First-principles data

Q: What does PBEsol+SOC give for the Ru_Ni defect in BaNiO3 (barium nickel trioxide) (space group P63mc, No. 186) (1 in 6)?
A: The net spin moment of the cell is 1.989 μB, the largest spin moment on one atom is 1.323 μB and the largest orbital moment on one atom, in size is 0.101 μB.

Task: estimate the PBEsol result for Pt6PbAl (space group P4/mmm, No. 123).
Answer: volume 15.7 Å³/atom